First-principles data

When Ge7Pa3Si2 (P4/mmm, no. 123) is calculated with r²SCAN, the formation energy from the elements is -0.38 eV/atom.
When KO3Ru (P6_3/mmc, no. 194) is calculated with r2SCANh, the formation energy from the elements is -1.33 eV/atom.
We ran GGA-PBE on O6Sr2TiZr (I4/m, no. 87) and found that its formation energy from the elements is -3.20 eV/atom.
When CCo3U (Pm-3m, no. 221) is calculated with r²SCAN, the formation energy from the elements is 0.10 eV/atom.